compound, space group, system, method, result
Ag4In5(100), #12, 15.0 Å thin film, r2SCAN meta-GGA, specific surface energy 0.61 J/m^2
TiAu2, #129, -, r2SCAN meta-GGA, volumetric mass density 14.25 g/cm³; mean nearest-neighbour distance 2.774 angstrom; average nearest-neighbor distance around Au (CN = 12) 2.957 angstrom
HfZr2N, R-3m, "C substituting for N, 1 in 7", N12, density of states within about 0.4 eV of the Fermi energy 0.944 states/eV per atom
NiSbAs(110), #31, 8.9 Å thin film, SCAN+rVV10, computed E_gap 0.00 eV